{"formula": "cubic CdLa2S4", "sg": "#227", "xc": "MACE-MPA-0 (machine-learned potential)", "mean atomic volume [Å³ per atom]": 29.3}
{"formula": "tetragonal Pb4Se5Sn", "sg": "#139", "case": "under biaxial strain of +0.8% in the (001) plane", "xc": "LDA", "mean atomic volume [Å³ per atom]": 28.2}